With r²SCAN+U, we obtain for monoclinic Sr2CoSbO6 (space group No. 14) an electron DOS effective mass of 11 m_0, an effective DOS Nc (T = 300 K) of 9.5e+20 cm^-3, an energy of the next same-spin conduction band above the lowest conduction band of 0.00 eV, an effective hole mass of 1.1 m_0, a valence-band density-of-states effective mass of 2.2 m_0 and an effective density of states at the valence band edge at room temperature of 8e+19 cm^-3.
Calculations on hexagonal Sc6RhTe2 (space group No. 189) with r²SCAN yield a Bader volume averaged over Sc sites of 14.3 Å³, a Bader volume averaged over Rh sites of 37.9 Å³ and a Bader volume averaged over Te sites of 37.4 Å³.
Calculations on cubic selenium dibromide (space group No. 227) with r²SCAN+rVV10 yield a CIELAB lightness L* of 67, an a* of 6, a b* coordinate in CIELAB colour space of 21 and a C* of 22.
Calculations on trigonal LaYAu2Ga2 (space group No. 164) with r²SCAN yield a ΔHf of -0.9 eV/atom.
With r²SCAN, we obtain for monoclinic Ca2La3Ir2 (space group No. 12) a n(La 5d) per atom summed over filled states of 2.3, a mean energy of the filled lanthanum 5d states measured from the Fermi level of -1.95 eV, a n(La 4f) per atom summed over filled states of 0.2, a mean energy of the filled lanthanum 4f states measured from the Fermi level of -2.02 eV, a n(Ir 5d) per atom summed over filled states of 8.2 and a mean energy of the filled iridium 5d states measured from the Fermi level of -2.46 eV.
With r²SCAN with spin–orbit coupling, we obtain for orthorhombic KYTiO4 (space group No. 57) a valence-band spin splitting of 0.00 meV, a valence-band spin-splitting coefficient α of 0.00 eV Å, a conduction-band spin splitting of 0.00 meV and a conduction band spin splitting parameter αc of 0.00 eV Å.
With r²SCAN, we obtain for VIrPtZn (space group P4mm) a resistivity–mean free path product along the worst axis of 26.0 ×10⁻¹⁶ Ω m².
With r²SCAN, we obtain for orthorhombic Mg3Ga8 (space group No. 71) a CIELAB lightness L* of 84, an a* of 0.00, a b* coordinate in CIELAB colour space of -4 and a C* of 4.
With r²SCAN, we obtain for cubic NiPdIn2 (space group No. 225) a R(450 nm) of 54 %, a R(550 nm) of 50 %, a R(633 nm) of 41 % and a R(650 nm) of 39 %.
Calculations on rhombohedral Am2ON (space group No. 166) with r²SCAN yield a n(Am 6d) per atom summed over filled states of 1.3, a mean energy of the filled americium 6d states measured from the Fermi level of -3.41 eV, a n(Am 5f) per atom summed over filled states of 6.5, a mean energy of the filled americium 5f states measured from the Fermi level of -0.76 eV, a n(O 2p) per atom summed over filled states of 4.7 and a mean energy of the filled oxygen 2p states measured from the Fermi level of -5.04 eV.
With r²SCAN, we obtain for EuAg4Sb2 (space group R-3m) a density of states at the Fermi level with spin-orbit coupling of 0.29 per eV per atom.
With HSE06, we obtain for monoclinic Na4CuPoO6 (space group No. 15) a magnitude of the largest Cu magnetic moment within atomic spheres of 0.72 Bohr magnetons.